amorphous InGaZnO4 with a low mass density of 4.75 g cm⁻³, O atom (bonded to 2 Ga and 1 Zn; 3.70 Å from the defect) at an O vacancy holding one H (charge +1; as H on metal; the missing O was bonded to 3 In; nearest metals In at 1.9 Å, In at 2.1 Å, In at 2.1 Å, Zn at 3.2 Å and Zn at 3.4 Å)
functional: LAK on r2SCAN geometries
remark: such values missed their lab check; a learned potential made the glass
quadrupole coupling C_Q of ¹⁷O: 4.72 MHz